DFT results

With DFT-r2SCAN, we obtain for ZrAl<sub>5</sub> intermetallic (space group Cmmm, orthorhombic) a mean Zr Bader volume of 16.6 Å3 and a mean Al Bader volume of 16.9 Å3. With r²SCAN shifted to the HSE06 gap with spin–orbit coupling, we obtain for Bi<sub>2</sub>Rb<sub>3</sub>Cl<sub>6</sub>F<sub>3</sub> (space group P-3m1, trigonal) a n<sub>∞</sub> of 1.82, an ion-clamped dielectric constant of 3.32, a refractive index at a wavelength of 589 nm of 1.88, a static electronic birefringence of 0.020, a refractive-index anisotropy at 589 nm of 0.024 and an Abbe number V<sub>d</sub> of 16.